{"formula": "Mn-doped Σ3 (110) twist grain boundary of bcc Mo", "case": "GB solute coverage = 1.19 atoms nm⁻²", "xc": "PBEsol", "remark": "the same calculation in r2SCAN missed its lab check", "most negative segregation energy among the sites, from the most stable site in bulk Mo (negative = attractive) [eV]": -0.14}
{"formula": "wurtzite AlN with Zn on 16.7% of the cation sites and Si on 16.7% of the cation sites", "case": "(0001) film at +1% biaxial strain, one quasi-random Al32Zn8Si8N48 cell, lowest unconstrained path found for polarization reversal in 48 formula units", "xc": "r2SCAN+rVV10", "transition-state volume per cation [Å3]": 21.35, "c/a ratio at the transition state": 1.610, "calculated band-gap energy (at the transition state) [eV]": 2.81}
{"formula": "a Si dangling bond (backed by two O and one Si) near the interface of SiO2 on Si(111)", "case": "1.4 Å into the amorphous SiO2 from interface 1, total charge 0, reaction: Si• + H2O → Si-OH + H", "xc": "HSE06", "remark": "one path at one site in one model; the bonds that change differ from those named; the released atom ends up bonded, not free; an end point may not be fully relaxed; the path dips below its end; only one step of a longer route, starting from an intermediate; not checked against measurements", "activation energy for the reverse reaction, Ea,r [eV]": 0.64}
{"formula": "the reaction CH3C(CH2)NC(CH2)NC(CH2)CH3* → CH3C(CH)NC(CH2)NC(CH2)CH3* + H* on Al/Cu-terminated η2-CuAl(001) (axes b < c < a)", "xc": "optB88-vdW//rev-vdW-DF2", "remark": "the same calculation in rev-vdW-DF2 missed its lab check", "activation energy from the adsorbed reactant [eV]": 1.03}
{"formula": "titanium nitride (TiN)", "sg": "Fm-3m", "case": "randomly distributed W_Ti substitutional defects, 2.9 defects per 100 lattice sites, i.e. 6% of the Ti sublattice, static lattice, directionally averaged", "xc": "r2SCAN + Kubo-Greenwood on PBEsol geometries", "residual resistivity ρ0 [μΩ·cm]": 12.0, "concentration-normalised residual resistivity of the defects [μΩ cm per % of sites]": 4.2}
{"formula": "Si vacancy with added 2 H near the interface of Si2N2O on Si(001)", "case": "3.5 Å deep in Si, measured from interface 1", "xc": "HSE06", "remark": "one site in one model", "net spin polarization N↑ − N↓ in charge state -1 [μB]": 1, "maximum on-site spin moment from Hirshfeld partitioning, on Si, charge state -1 [μB]": 0.29}
{"formula": "loss of H⁺ from the neutral complex [La(C6H5O7)(H2O)6] to give [La(C6H5O7)(OH)(H2O)5]⁻ in water", "case": "ligand, in any protonation state: citrate", "xc": "LC-ωPBE-D3(BJ)/SMD//B3LYP-D4 with no outer waters and a literature proton hydration energy", "remark": "the same calculation in ωB97M-V/SMD missed its lab check; the method's mean absolute error on like measurements is 4.1 log units", "−log Ka at 25 °C": 15.1}
{"formula": "α-cristobalite SiO2(101) with 4.9 single silanols per nm²", "case": "band of the Hf-O stretch of O bonded to Hf and La (mixed with the Si-O stretch of OH bonded to Hf and Si; one mode per cell) at the reacting site after the step La-O-H* + HfCl4 → La-O-HfCl3* + HCl (earlier: LaCp3 binds at O-H and loses Cp as CpH, then H2O replaces the grafted group's Cp with OH, releasing CpH (twice)), 1.6 nm² cell", "xc": "r2SCAN+rVV10", "remark": "such values missed their lab check in r2SCAN+rVV10; the product may have lower forms", "vibrational frequency in the harmonic approximation [1/cm]": 805}
{"formula": "non-crystalline In-Zn oxide of metal composition In:Zn = 1:3", "case": "O atom (bonded to 2 In and 2 Zn; 3.91 Å from the defect) at an O vacancy with one H 3.9 Å away (charge -1; as H on metal; the missing O was bonded to 1 In and 3 Zn; the metals nearest to the vacant site are Zn at 1.5 Å, Zn at 1.7 Å, Zn at 1.8 Å, Zn at 2.6 Å and Zn at 2.9 Å)", "xc": "r2SCAN", "remark": "such values missed their lab check; a learned potential made the glass; metals trap two of the electrons, and in HSE06 such forms are almost never as stable as charge +1; the sign means little, as η is near 1", "oxygen-17 quadrupolar coupling C_Q [MHz]": -2.15, "quadrupolar asymmetry parameter ηQ": 0.96}
{"formula": "titanium disilicide (TiSi2)", "sg": "Fddd", "case": "one extra Cd atom, on a Si site, having kicked out the Si atom", "xc": "r2SCAN", "Bader charge on Cd [e]": -0.15, "local magnetic moment on Cd [μB]": 0, "V_rel [Å3]": 27.9, "closest Cd-Si contact [Å]": 2.60, "closest Cd-Ti contact [Å]": 2.71}
{"formula": "P21/c monoclinic phase of HfO2 with Ba dopants on 3.12% of cation sites and Mo co-dopants on 3.12%", "case": "no applied stress, one SQS realization with cell contents Hf30BaMoO64", "xc": "r2SCAN+rVV10", "mean BEC of Ba [e]": 2.92, "mean BEC of Hf [e]": 5.17, "mean BEC of Mo [e]": 6.38, "mean BEC of O [e]": -2.57}
{"formula": "bare In0.5Ga0.5As(110)", "case": "etch step *AsH + HCl(g) → Cl (on 1 In) + *AsH-H (HCl splitting its H-Cl bond; once the site has reacted with 1 HCl), 1.46 nm² cell", "xc": "r2SCAN+rVV10", "remark": "the alloy is an ordered stand-in; charges from the smooth valence density", "total Bader charge of the gas-derived atoms at the transition state [e]": -0.33, "total Bader charge of the gas-derived atoms in the adsorbed product state [e]": -0.85}
{"formula": "Si(110):H (1 H per top Si)", "case": "etch step (*Si)(*SiH)2Si• + HCl(g) → (*Si)(*SiH)2SiCl + H(g) (the dangling bond taking Cl from HCl), periodic slab with a lateral area of 1.25 nm²", "xc": "HSE06-D3(BJ)//r2SCAN+rVV10", "remark": "its k-points omit Γ, so the gap may be too wide", "calculated band gap of the thin slab before the reaction step, including surface states [eV]": 1.57, "slab HOMO energy vs. vacuum before the reaction step [eV]": -5.28, "energy of the lowest unoccupied state of the initial slab, referenced to vacuum [eV]": -3.71, "calculated Eg (thin slab with surface states, after the step, any gaseous product desorbed) [eV]": 2.51, "highest occupied energy level of the slab relative to vacuum after the reaction step and removal of any gaseous product [eV]": -5.71, "slab LUMO energy vs. vacuum after reaction, with any gas-phase product removed [eV]": -3.20}
{"formula": "BN", "sg": "F-43m", "case": "B on N's site, charge 0, spin 1, about Cs symmetry, nucleus: N with 4 B at 1.56 to 1.57 Å, 2.53 Å from the atom with the most spin, mean of 2 alike", "xc": "HSE06", "remark": "the ground state is unsure", "smallest-magnitude principal value of the ¹⁴N hyperfine tensor [MHz]": 3.29, "intermediate-magnitude principal value of the ¹⁴N hyperfine tensor [MHz]": 3.56, "A(¹⁴N) principal value (largest in magnitude) [MHz]": 7.88, "core-polarization contribution to the ¹⁴N isotropic hyperfine coupling constant [MHz]": -1.32}
{"formula": "amorphous Ga-Zn oxide (Ga:Zn = 1:1)", "case": "O atom (bonded to 2 Ga and 2 Zn at 1.85 to 2.14 Å), defect-free, quenched sample 4", "xc": "r2SCAN with semicore states", "remark": "such values missed their lab check; a learned potential made the glass", "oxygen-17 quadrupolar coupling C_Q [MHz]": 3.11}
{"formula": "interstitial Sc atom in OSG (SiCOH) with two methyl groups per three Si atoms", "case": "defect charge +1, EF at mid-gap, mean over cells (lowest-energy site in each)", "xc": "HSE06 on r2SCAN geometries", "remark": "not checked against measurements; the glass is a bond-switching model", "solution energy relative to an isolated Sc atom [eV]": -4.05}
{"formula": "dissociation of adsorbed CH3CH2I into C2H5* and I* on Ir(111) bearing 1.9 hexafluoroacetylacetonate per nm²", "case": "1.61 nm² cell, hfac: hexafluoroacetylacetonate", "xc": "harmonic transition-state theory on rev-vdW-DF2", "remark": "this method missed its lab check on clean surfaces' barriers; any barrier to entering the layer is left out; further bonds break past the saddle", "log10 of the reactive sticking probability at 300 °C, assuming no blocking by the layer": 0.0}
{"formula": "wurtzite aluminum nitride", "sg": "P63mc", "case": "(Ca_Al–V_N) defect complex, in the q = +2 charge state", "xc": "r2SCAN", "mean Bader charge per atom for 2 N atoms lying 3.5 Å from the defect center [e]": -2.40, "Bader effective charge of an individual N atom at a distance of 5.0 Å from the defect center [e]": -2.44}
{"formula": "monoclinic zirconia", "sg": "P21/c", "case": "Tc_Zr center, total spin moment of 2 μB in the +1 charge state and 3 μB in the 0 charge state", "xc": "DD-r2SCAN + one-dimensional multiphonon theory with HSE06 coupling", "remark": "from an extrapolated curve; other routes probably dominate; such values missed their lab check badly, and real capture can be far faster", "electron trapping cross-section at room temperature, direct multiphonon mechanism, trap charge +1 before capture [cm²]": 1.7e-23}
{"formula": "a-Al2O3/a-InGaZn4O7 stack", "case": "O atom (bonded to 3 Al at 1.79 to 1.87 Å; 2.1 Å from the defect's centre; 2.0 Å into the amorphous Al2O3 from the interface) at an O vacancy with added 2 H (charge +2; 1.2 Å into the amorphous Al2O3 from the interface) in a stack", "xc": "r2SCAN ΔSCF on HSE06 geometries", "remark": "atoms' shifts narrowly missed their lab check; one small model of the interface; includes a wider rearrangement of the stack", "oxygen 1s binding energy minus its average over the interior of the amorphous Al2O3 lacking the defect [eV]": 0.36}
{"formula": "wet-etch step in which aqueous H2F3⁻ breaks the Si-N bond of the SiCN cluster model Si(CH3)3-NHSiH3", "case": "3 additional explicit water molecules, 1 M etchant, direct pathway without adduct formation", "xc": "LC-ωPBE-D3(BJ)/SMD//B3LYP-D4", "remark": "this method missed its lab check; ωB97M-V's Si-N barriers are far below those from measured etch rates", "overall free-energy barrier ΔG‡ (25 °C, largest climb from the reactants or any earlier minimum) [kJ mol⁻¹]": 54.7, "common logarithm of the transition-state theory (TST) rate per bond per second in 1 molar etchant at 25 °C": 3.2}
{"formula": "H_i near the o-Hf0.5Zr0.5O2(100)/a-Al2O3 interface", "case": "1.4 Å into the orthorhombic Hf0.5Zr0.5O2 from interface 1, bonded to 1 O + 1 Zr at charge +1, bonded to 2 Hf + 1 Zr at charge -2, Fermi level at the VBM of orthorhombic Hf0.5Zr0.5O2, against H2 molecules", "xc": "HSE06", "remark": "one site in one model; not checked against measurements", "defect formation energy in charge state +1 [eV]": -2.98, "defect formation energy in charge state -1 [eV]": 5.10, "defect formation energy in charge state -2 [eV]": 11.00}
{"formula": "non-crystalline In–Ga–Zn oxide with [In]:[Ga]:[Zn] = 2:3:1", "case": "Ga atom (neighbours O at 1.82, 1.82, 1.90 and 1.92 Å; nearest metal Ga at 2.65 Å; 3.52 Å from the defect) at an O vacancy (charge +2; the missing O was bonded to 2 Ga and 1 Zn; nearest metals Ga at 2.0 Å, Zn at 2.1 Å, Zn at 2.7 Å, Ga at 3.2 Å and Ga at 3.2 Å)", "xc": "HSE06 on r2SCAN geometries", "remark": "such values missed their lab check; a learned potential made the glass; includes a lasting rearrangement of the glass", "gallium-71 quadrupolar coupling C_Q [MHz]": 19.7, "quadrupolar asymmetry parameter ηQ": 0.13}
{"formula": "MnCl2(10-14)", "case": "reaction Mn* + 2 Cl* + 2 CH3COOH(g) → Mn vacancy + Mn(CH3COO)2(g) + 2 HCl(g) at a top Mn atom (originally bonded to 5 Cl), 1.58 nm² cell", "xc": "ωB97M-V//r2SCAN+rVV10", "remark": "r2SCAN+rVV10 missed its lab check on which materials etch", "overall reaction energy, normalized per atom removed [eV]": 3.35}
{"formula": "polar Pca2₁ ZrO2 with cation-site fractions of 12.5% Sc and 6.25% Mo", "case": "zero stress, single Zr26Sc4Mo2O64 SQS, single domain, axis 1 ∥ long axis, axis 3 ∥ P (fluorite reference)", "xc": "PBEsol", "remark": "not checked against measurements", "stiffness matrix element C11 [GPa]": 303, "stiffness matrix element C22 [GPa]": 338, "stiffness matrix element C33 [GPa]": 345, "stiffness matrix element C23 [GPa]": 110, "stiffness matrix element C13 [GPa]": 86, "stiffness matrix element C12 [GPa]": 111}
{"formula": "nickel monosilicide (NiSi)", "sg": "Pnma", "case": "randomly distributed Zn_Si substitutional defects, 6.2 defects per 100 lattice sites, i.e. 12% of the Si sublattice", "xc": "PBEsol", "remark": "a cell changed shape, which a film might not allow", "minimum Zn–Zn nearest-neighbor distance [Å]": 2.57, "d_min(Zn–Si) [Å]": 2.51, "d_min(Zn–Ni) [Å]": 2.30, "minimum Si–Si nearest-neighbor distance [Å]": 2.53, "d_min(Si–Ni) [Å]": 2.19, "minimum Ni–Ni nearest-neighbor distance [Å]": 2.51}
{"formula": "bilayer of SnSSe (S-Sn-Se from the bottom) on GaSe sliding from AbbA BaC to AbbA CbA stacking", "case": "stacking order: bottom → top, anions: uppercase, in-plane lattices: strained to match", "xc": "r2SCAN+rVV10", "remark": "not checked against measurements; the shear stress is rough", "peak interlayer shear stress (out of AbbA CbA stacking) [MPa]": 329}
{"formula": "homogeneous gas-phase protolytic reaction between Al(CH3)3 and HBr producing Al(CH3)2Br and CH4", "xc": "r2SCAN-D4//ωB97X-D3(BJ)", "remark": "the same calculation in ωB97M-V missed its lab check on activation energies", "singlet TS enthalpy relative to isolated reactants (T = 298 K) [kJ mol⁻¹]": -21.9}
{"formula": "CH3C(CH)O(ads) → CH3C(C)O(ads) + H(ads) on Al-terminated RuAl(100)", "xc": "harmonic transition-state theory on optB88-vdW//rev-vdW-DF2", "remark": "the same calculation in rev-vdW-DF2 missed its lab check on barriers", "log10 kf(200 °C) in s⁻¹": -2.0, "log10 kf(300 °C) in s⁻¹": 0.6, "log10 kf(400 °C) in s⁻¹": 2.3, "log10 of the reverse rate constant in s⁻¹ at 300 °C, per site at unit coverages": 2.9}
{"formula": "β-Si3N4(0001) with 6.0 F and 6.0 NH per nm²", "case": "N atom (in C2H6N; bonded to 2 C, and to Si of the surface) of reacted Zr(NMe2)4 (split into C6H18FN3Zr (with F from the slab, with no bond to the surface) and C2H6N (on Si)), surface coverage 0.67 nm⁻²", "xc": "r2SCAN+rVV10", "remark": "other products may be lower", "interatomic distance between bonded N and C atoms [Å]": 1.45, "r(N_ads–Si_surf) [Å]": 1.71, "perpendicular height above the outermost heavy atom of the adsorbate-free substrate [Å]": 0.3}
{"formula": "hydrolytic cleavage of the silicon–oxygen bond of the SiO2 model compound Si(OSiH3)F2-OSiH3 by H3O⁺ in aqueous acid", "case": "2 additional explicit water molecules, 1 M etchant, associative mechanism", "xc": "ωB97M-V/SMD//B3LYP-D4", "remark": "this method missed its lab check; probably too high, as the hydronium must stay beside the bond", "TS3 electronic energy referenced to the free reactants (Si-O bond-breaking and H-transfer step) [kJ mol⁻¹]": 26.3, "electronic energy of the post-reaction complex with respect to the separated reactants [kJ mol⁻¹]": -8.9}
{"formula": "cubic Y2O3", "sg": "Ia-3", "case": "Si on Y's site next to interstitial O, in its lowest form at each charge", "xc": "HSE06", "remark": "not checked against measurements", "charge-state +1 relaxation volume, Fermi level pinned to the valence band edge [Å3]": -3.1, "relaxation volume at charge +1, Fermi level at the bottom of the conduction band [Å3]": 1.6, "min. slope of formation energy vs. (001) biaxial tensile strain across orientational variants of the defect, q = +1, EF = VBM [meV/%]": 18, "(dE_f/dε_∥)_max over orientations, (001) biaxial strain, tension positive, q = +1, EF = E_VBM [meV/%]": 40, "lowest slope of formation energy vs. tensile strain among defect orientations, uniaxial stress along [110], charge +1, Fermi level at the valence band maximum [meV/%]": -33, "maximum strain derivative of the defect formation energy over orientations, uniaxial tension along [110], charge state +1, Fermi level at the VBM [meV/%]": 57}